Computed values

ordered Hf0.25Zr0.75O2 (P1, no. 1) was studied in r2SCAN+D3(BJ) (remark: doubtful: it includes the strain energy of another functional's geometry), where its mixing energy relative to HfO2 and ZrO2 in the P21/c structure equals 0.443 meV atom⁻¹.